Simulation summary

With RPBE//rev-vdW-DF2, we obtain for Ru(acac)2(CO)2(ads) → Ru(acac)2(CO)(ads) + CO(ads) on Al-precovered Ru(0001) (13.2 Al/nm²) (1.59 nm² cell, acac: acetylacetonate) (remark: the barrier may be far too high, as the path may not begin at the reactant's lowest pose; the surface itself rearranges; the search may have missed a lower arrangement of the layer; it binds differently on the clean surface) a ΔEa,app (covered − clean), with gas-phase reference states of 0.82 eV.